Compound	Symmetry	System	Method	Remark	Result
ordered Sc0.4In0.2Al0.4N	#12	(001)-plane biaxial strain: +2%	r²SCAN	-	computed bandgap 2.13 eV
Ba4PSn	#123	-	r²SCAN	-	average DOS within approximately ±0.2 eV of the Fermi level 0.592 states/eV per atom; direction-averaged Drude plasma frequency 1.825 eV; intraband plasma frequency ω_p (E ∥ ab) 1.745 eV; bare c-axis plasma frequency ω_p,c 1.975 eV; (ρλ)_avg over directions 45.90 10⁻¹⁶ Ω m²; basal-plane resistivity scaling figure of merit (ρ_0λ) 48.12 10⁻¹⁶ Ω m²
GaNi2Pd	#123	(110)-plane biaxial strain: -1.6%	HSE06	doubtful: it relaxed to a cell whose proportions differ from the given one's by over 8%	average DOS within approximately ±0.2 eV of the Fermi level 0.241 states/eV per atom; spin polarization ratio near the Fermi energy -0.51 %; largest local magnetic moment (spin contribution) 0.755 μB; E_strained − E_unstrained 6.155 meV atom⁻¹; average in-plane normal stress (+ tensile, − compressive) -4.917 GPa
Cu3Rh6Si2Sn	#71	-	r²SCAN	-	mean Sn–neighbor distance (8 nearest neighbors) 2.664 Å
SnHg2ZnTe4	R3m	-	LDA	-	computed bandgap 0.31 eV
FrHgLiS2	#119	+2.25% shear deformation between [110] and [001]	r2SCAN+D3(BJ)	without LO-TO splitting	highest optical phonon frequency at Γ 307 cm^-1
Ca2CoN2Pt	#47	-	r²SCAN	-	a 3.490 Å; b-axis lattice constant 3.776 Å; lattice constant c 7.085 Å; D_calc 6.441 g/cm^3; ⟨d_NN⟩ 2.056 Å; mean Pt–neighbor distance (2 nearest neighbors) 1.888 Å
YAlO3	R32	-	r²SCAN	doubtful	directionally averaged hole effective mass (harmonic mean) 1.710 m₀
ordered In0.2Al0.8As0.8Sb0.2	#119	-	GFN1-xTB (tight binding)	-	wavenumber of the lowest-lying optical phonon at the Brillouin zone centre (negative if imaginary) -38.21 cm^-1
AuBrCa2O2	#166	-	PBEsol	-	ε(0) 9.4
TiMnGa	I4mm	on the lattice of VMnGa	PBEsol	doubtful: the gap is so narrow that the bands may be crossed or inverted	computed E_g (direct) 0.529 eV
BrCsF2	#166	+1.5% biaxial strain in (0001), no Poisson relaxation	PBEsol	-	wavenumber of the lowest-lying optical phonon at the Brillouin zone centre (negative if imaginary) 55.36 cm^-1; ε_∞ (isotropic average) 2.700; orientationally averaged refractive index in the long-wavelength limit 1.643; extraordinary minus ordinary refractive index 0.226
In4AsPSb2	Cm	-	PET-OMat-S (machine-learned potential)	-	wavenumber of the lowest-lying optical phonon at the Brillouin zone centre (negative if imaginary) 33.55 cm^-1
BiBr6MgTl	#149	-	PET-OMat-S (machine-learned potential)	-	wavenumber of the lowest-lying optical phonon at the Brillouin zone centre (negative if imaginary) 22.71 cm^-1
hcp Ir	P63/mmc	+3.6% biaxial strain in the (11-20) plane, other dimensions held	GFN1-xTB (tight binding)	-	wavenumber of the lowest-lying optical phonon at the Brillouin zone centre (negative if imaginary) 22.69 cm^-1
ordered Mg0.2Cd0.4Zn0.4Te	#119	-	r²SCAN	-	D_calc 5.252 g/cm^3; ⟨d_NN⟩ 2.737 Å; a 4.488 Å; lattice constant c 31.95 Å; mean Zn-site bond distance (CN = 4) 2.677 Å